First-principles data

LiSr4Ta3O12 (Im-3m, No. 229); DD-r²SCANH; theoretical E_g 5.18 eV
Sr2PtPd3Ga4 (P-4m2, No. 115), neutral Ga-site vacancy (V(Ga)) (site 3 of 3), 30-atom supercell, elemental reference states; OFR2 (remark: doubtful: it includes the strain energy of another functional's geometry); formation energy 1.82 eV
MgCd3Zn4O8 (Pm, No. 6), S substitutional on O (S(O)) (site 8 of 8), substituted fraction x = 1/16; r²SCAN0; theoretical widest gap in the density of states around E_F 2.805 eV; theoretical ε(lowest unoccupied) − ε(highest occupied) 2.805 eV
La6In2CO (Fm-3m), Si substituting for C, 1 in 4; mBEEF (remark: doubtful: it includes the strain energy of another functional's geometry); ΔE_sub 1.24 eV
Zn8S5Se3 (R3m, No. 160), neutral Se-site vacancy (V(Se)) (site 3 of 3), 48-atom supercell, elemental reference states; PET-MAD-S 1.6 (machine-learned potential); formation energy 3.80 eV
(11-20) NiCu3Al3 surface (R3m, No. 160), film 6.7 angstroms in thickness; PBEsol; γ_surf 1.55 J/m2
Pt5Pd2Zn (I4/mmm, No. 139), Au substitutional on Pt (Au(Pt)) (next to 8 Pt and 4 Zn), substituted fraction x = 1/25; r²SCAN+SOC (remark: doubtful: it includes the strain energy of another functional's geometry); ΔE_sub 0.50 eV
(10-10) Ga6P5As surface (P31m, No. 157), film 5.8 angstroms in thickness; PBEsol; γ_surf 0.82 J/m2
(100) Sr3Ga4 surface (Immm, No. 71), film 6.4 angstroms in thickness; PBEsol; theoretical E_g 0.00 eV
In7GaAsSb7 (P1, No. 1), neutral In-site vacancy (V(In)) (site 1 of 7), 48 atoms per supercell; HSE06; theoretical ε(lowest unoccupied) − ε(highest occupied) 0.000 eV; largest on-site spin moment 0.113 μB
(010) orthorhombic CoSe2 surface (Pnnm, No. 58), film 14.3 angstroms in thickness; r2SCAN; density of states within about 0.2 eV of the Fermi energy 0.485 states/eV per atom
Ni6ZnSn (P-6m2, No. 187); HISS; density of states within about 0.4 eV of the Fermi energy 0.228 states/eV per atom; electron spin polarization in an energy window around E_F -14.08 %; largest on-site spin moment 0.760 μB
NaLi2Sb (Fm-3m, No. 225); PBEsol; volume 19.4 A^3/atom
HgZnTe2 (P1, No. 1), neutral Te-site vacancy (V(Te)) (site 6 of 6), 24 atoms per supercell; evGW0@r²SCAN; theoretical widest gap in the density of states around E_F 1.565 eV; theoretical ε(lowest unoccupied) − ε(highest occupied) 1.565 eV
(010) Ti3AuAl2 surface (Cmmm, No. 65), film 11.7 angstroms in thickness; HSE06 (remark: doubtful: it includes the strain energy of another functional's geometry); γ_surf 2.00 J/m2
Sn3SiGe2N8 (Cm, No. 8); SevenNet-l3i5+D3(BJ) (machine-learned potential); polycrystalline P-wave velocity 7.160 km s⁻¹; isotropic aggregate V_S 3.938 km s⁻¹; Debye temperature derived from elastic moduli 579.5 K